First-principles data

Ba₉Hg₂Te₉ in I4/mmm
functional: r2SCAN+rVV10
volume per atom: 41.4 A^3/atom

Fe3Ga2 in C2/m
functional: r²SCAN
volume per atom: 13.7 A^3/atom